Computed values

| formula | system | method | remark | anisotropic ¹⁹³Ir hyperfine constant b (A∥ = a + 2b) [MHz] |
|---|---|---|---|---|
| β-Si3N4 | Ir_i center, charge -2, spin 1/2, about C3h symmetry, nucleus: Ir with 3 Si at 2.45 Å and 3 N at 2.57 Å, part of the defect and with the most spin | DD-PBE0 on HSE06 geometries | transition-metal guests' couplings missed their lab check; this charge is never the stable one; the orbital term is left out, and may be large; the isotropic part lacks core polarization | -2.67 |
| alpha-quartz SiO2 | Ir_i center, charge +2, spin 1/2, about C1 symmetry, nucleus: Ir with 5 O at 2.01 to 2.47 Å, part of the defect and with the most spin | HSE06 | transition-metal guests' couplings missed their lab check; the orbital term is left out, and may be large; the isotropic part lacks core polarization; in a test radical the isotropic part was over 25% off the all-electron value | 16.5 |